Within r2SCAN+rVV10, ordered Rb0.5Na0.25Li0.25CaI3 (space group P2_1/c, #14) is found to have an elongation of the equilibrium morphology of 1.22, a flatness of the minimum-surface-energy crystal shape of 1.09, a percentage of total facet area from the dominant form in the equilibrium morphology of 20 %, a mean surface energy of the equilibrium morphology of 0.27 J/m², an E_form (5 nm NP) of -1.648 eV atom⁻¹ and a sphericity of the Wulff shape of 0.93.
K replacing Ba in TaGaBa2O6 (space group Fm-3m, #225) was studied in the study of a defect (r2SCAN, against HSE06's band edges, with one trapped carrier's self-interaction removed), where its defect formation energy for a midgap Fermi level, minimized over the allowed atomic chemical potentials equals -0.36 eV.
Within r2SCAN, NaBeAs (space group P4/nmm) is found to have a net magnetization of 0.00 μB/atom.
Within r2SCAN, Ga3Ni5Ba (space group Cmme, #67) is found to have a volume per atom of 16.0 Å³ per atom.